Computed values

compound, method, remark, "downhill hop rate across the step edge, per path, 25 °C [s⁻¹]", "downhill hop rate across the step edge, per path, 100 °C [s⁻¹]", "downhill hop rate across the step edge, per path, 250 °C [s⁻¹]", "downhill hop rate across the step edge, per path, 400 °C [s⁻¹]"
lone Fe adatom at a step of Ag(100) whose edge runs along a close-packed row, transition-state theory on r2SCAN+rVV10, "this method missed its lab check on barriers; the adatom is metastable, as it's lower once it enters or rearranges the surface", 0.026, 19, 34000, 2.2e+06